First-principles data

1. 4H-SiC [P63mc], Pb on Si's site, 4H polytype, hexagonal (h) Si site, neutral, 1e20 defects/cm³, averaged over directions: r2SCAN + T-matrix and Boltzmann transport (remark: this method missed its lab check) reduction of the lattice thermal conductivity at 300 K 68 %, added thermal resistivity at 300 K 5.0 m K/kW